First-principles data

transition-state theory on r2SCAN+rVV10 gives methoxo(methyl)bis(methylcyclopentadienyl)hafnium adsorbed on a-SiO$_{2}$ with an OH site density of 4.1 sites/nm² (1.45 nm² cell) (remark: not checked against measurements; one patch of a glass that a learned potential made; the reference surface relaxed to a lower form; the slab has a lower form) an Arrhenius activation energy E$_{a}$,des for desorption of the intact molecule, T = 250 °C of 1.45 eV, a log10(A$_{des}$ / s⁻¹) for molecular desorption at 250 °C of 20.0, a log10[k$_{des}$,mol (s⁻¹)] at 150 °C of 2.6, a log10[k$_{des}$,mol (s⁻¹)] at 250 °C of 6.0, a log10[k$_{des}$,mol (s⁻¹)] at 350 °C of 8.2 and a log10[k$_{des}$,mol (s⁻¹)] at 450 °C of 9.8.